Calculated properties

[OFR2] monoclinic Ag2As2Cu4S5Se3 [Cm, no. 8] (remark: doubtful: it includes the strain energy of another functional's geometry): mixing enthalpy with respect to I-42m AgCu2AsS4 and I-42m AgCu2AsSe4 = 5.233 meV per atom